Simulation summary

bare amorphous InGaZnO4, surface Zn atom (bonded to 3 O, and to Cl of the adsorbate; 1.7 Å below the adsorbate-free surface's top heavy atom) beside reacted SiHCl3 (split into Cl2HSi (on O and Zn) and Cl (on Ga)), coverage 0.86 per nm² by HSE06 ΔSCF on r2SCAN+rVV10 geometries (remark: its lab check passed, but had no case like this; one small patch, and a learned potential made the glass; its calibration, in a metal, may not carry over; other products may be lower) → BE(Zn 2p3/2) relative to E_vac of the surface prior to adsorption (single-line experimental calibration) 1027.78 eV
hydroxylated w-ZnO(0001) with a bridging OH coverage of 5.6 nm⁻² by PBEsol ΔSCF on r2SCAN+rVV10 geometries (remark: the slab has an unscreened polarization field; its calibration, in a metal, may not carry over) → Zn 2p3/2 core ionization energy at an interior site around 5 Å deep (from the vacuum level, calibrated to one experimental peak) 1024.09 eV